PtNiF2(11-20) slab in No. 166, t_film = 4.2 Å | DFT-PBEsol | DOS within ~0.2 eV of E_F 1.153 states/eV per atom | maximum spin magnetic moment on a single atom 1.677 μB
HfZr2CN2(1 1 0) slab in No. 139, t_film = 11.4 Å | DFT-HSE06 | work function 2.35 eV
MgTaNi2 in P4/mmm | DFT-PBEsol | minimum optical phonon frequency ω_min at the Γ point (imaginary modes negative) 145.5 cm^-1
CsAsF4 in C2, (100) surface, 11.4 Å film | HSEsol+SOC | ionization potential 7.71 eV
Fr2RbNbTe4 in No. 121 | DFT-PBEsol | calculated widest band gap in the vicinity of the Fermi level 1.192 eV | calculated energy of the lowest unoccupied state relative to the highest occupied state 1.192 eV
Ba3Al2GeSi in C2/c | MACE-MPA-0 (machine-learned potential) | atomic volume 31.6 A^3/atom
Ba2HFBr2 in No. 115, Se_Br defect, substitution level 1/8 | DFT-PBEsol | total spin magnetic moment of the cell 1 μB | maximum spin magnetic moment on a single atom 0.254 μB
LaTa2Fe3 in No. 123 | PBEsol+DMFT | highest long-lived on-site d-electron moment in the paramagnetic (PM) phase 0.391 μB | largest unscreened (instantaneous) d-shell local moment 1.757 μB | m*/m_band 1.466
SbTeI in C2/m, neutral Te-on-Sb antisite, 36-atom cell, from the pure elements | DFT (LDA) (remark: doubtful: it includes the strain energy of another functional's geometry) | ΔE_f 0.92 eV
Fr2ThI6 in P-3m1 | HISS | calculated min. direct gap 4.390 eV
Ir3CoSi2 in No. 26, neutral Va_Ir defect (next to 8 Ir and 5 Si), 24-atom simulation cell, with respect to the elemental phases | DFT-r2SCAN | ΔE_f 1.04 eV
Sn4PtS10 in No. 12 | SevenNet-0+D3(BJ) (machine-learned potential) | B_0 26 GPa
Ni3ZnAl2 in P4/mmm, (110) surface, 6.1 Å film | r²SCAN+rVV10 | DOS within ~0.2 eV of E_F 0.411 states/eV per atom
ZrIrGa5 in No. 123, Hf_Zr defect, substitution level 1/4 | DFT-PBEsol | unit-cell edge length a 4.209 Å | length of lattice vector c 6.636 Å | average nearest-neighbor distance at the 14-coordinate dopant site 2.957 Å | change in average atomic volume -0.167 %
LiCaUF8 in No. 82 | TPSSh | calculated widest band gap in the vicinity of the Fermi level 2.385 eV | calculated energy of the lowest unoccupied state relative to the highest occupied state 2.146 eV | maximum spin magnetic moment on a single atom 1.003 μB
PdSn6Bi2 in No. 157, Cd_Bi defect, substitution level 1/6 | r²SCAN-L | DOS within ~0.4 eV of E_F 0.437 states/eV per atom
La3Si2C2(1 0 0) slab in No. 139, t_film = 7.6 Å | DFT (LDA) | DOS within ~0.2 eV of E_F 0.761 states/eV per atom
Y3PdAl5 in No. 157, neutral Pd_Y defect, 27-atom simulation cell, with respect to the elemental phases | DFT (LDA) (remark: doubtful: it includes the strain energy of another functional's geometry) | ΔE_f 1.97 eV
AuCu in Pm-3m, (110) surface, 4.3 Å film | rev-vdW-DF2 (remark: doubtful) | DOS within ~0.2 eV of E_F 0.376 states/eV per atom
BaAs3(0 1 0) slab in No. 14, t_film = 11.7 Å | DFT-PBEsol | surface energy per unit area 0.47 J/m²
stannite Cu2CdSnS4 in I-42m, Fe substituting for Cu, 1 in 8 | PBEsol+SOC | total spin magnetic moment of the cell 3.075 μB | maximum spin magnetic moment on a single atom 2.784 μB | magnitude of the largest atomic orbital magnetic moment 0.091 μB
Cs4Cl3Br(1 0 0) slab in No. 139, t_film = 10.5 Å | DFT-HSE06 | calculated min. direct gap 5.425 eV
Au2Ag in No. 62 | DFT-r2SCAN | enthalpy of formation -0.07 eV per atom
SrAl2H2(11-20) slab in No. 164, t_film = 9.0 Å | DFT-r2SCAN | work function 3.74 eV
Pb4SnSSe4 in No. 87 | PET-OMat-S (machine-learned potential) | atomic volume 29.0 A^3/atom
Zr2Ta2Rh in No. 139 | DFT-PBEsol | elastic stiffness c33 237.9 GPa | elastic stiffness c44 62.77 GPa | Hill-averaged Poisson ratio 0.349 | longitudinal wave velocity of the polycrystalline aggregate 4.526 km/s | transverse acoustic velocity v_T in polycrystalline form 2.181 km/s | θ_D from elastic constants 277.5 K
Mn2Co4Ga2C in I4/mmm, (101) surface, 4.2 Å film | DFT-PBEsol | work function 4.87 eV
Mg2Co2Ge in No. 12, Zn_Ge defect, substitution level 1/6 | DFT-PBEsol | unit-cell edge length a 8.340 Å | b 8.339 Å | length of lattice vector c 4.171 Å | average nearest-neighbor distance at the 4-coordinate dopant site 2.384 Å | change in average atomic volume -0.038 %
SrPdRuGe2(1 0 0) slab in No. 119, t_film = 6.3 Å | DFT-HSE06 | DOS within ~0.2 eV of E_F 0.390 states/eV per atom
KTl2TaSe4 in No. 121, Cd_Tl defect, Cd doping level: 25% | N12-SX (remark: doubtful: a hybrid seldom loses a moment, so this one has probably kept a false state from its start) | calculated widest band gap in the vicinity of the Fermi level 1.164 eV | calculated energy of the lowest unoccupied state relative to the highest occupied state 0.000 eV | total spin magnetic moment of the cell 0.000 μB | maximum spin magnetic moment on a single atom 0.000 μB
WMo2S6 in No. 8 | HSE12+SOC | calculated min. direct gap 1.518 eV | hole eff. mass (directional harmonic avg.) 0.720 m₀
Ag2GeS3 in No. 8, Pb_Ag defect, substitution level 1/12 | DFT-r2SCAN | substitution energy E_sub 0.37 eV